First-principles data

FrNiBr3 in P63/mmc
functional: r2SCAN+U+rVV10
hull distance: 0.0 meV atom⁻¹
ρ_calc: 5.61 g/cc
SOC-corrected formation energy: -1.244 eV/atom

Sn3PS4Cl3 in R3
functional: r2SCAN+rVV10
Sn 5s electron count per atom (filled states): 1.9
band center ε_5s − E_VBM of occupied Sn states: -4.80 eV
Sn 5p electron count per atom (filled states): 1.5
P 3p electron count per atom (filled states): 2.8
S 3p electron count per atom (filled states): 4.5
band center ε_3p − E_VBM of occupied S states: -2.58 eV

Mo3FeNiN in P213
functional: r²SCAN
logarithmic derivative of the magnetic moment with respect to volume: 1.10
incompressibility K: 269 GPa

Zr3AuAl3Ge2 in P-62m
functional: r²SCAN
density of states at the Fermi level with spin-orbit coupling: 0.38 per eV per atom